Computed values

LAK on r2SCAN geometries predicts that an O atom (bonded to 2 In and 1 Ga; 3.93 Å from the defect) at an O vacancy holding one H (charge -1; as H on metal; the missing O was bonded to 1 Ga and 2 Zn; nearest metals Zn at 1.9 Å, Ga at 2.0 Å, Zn at 2.1 Å, Ga at 2.6 Å and Zn at 2.9 Å) in amorphous InGaZnO4 (remark: such values missed their lab check; a learned potential made the glass; metals trap two of the electrons, and in HSE06 such forms are almost never as stable as charge +1; includes a lasting rearrangement of the glass) has a C_Q(¹⁷O) of 5.28 MHz.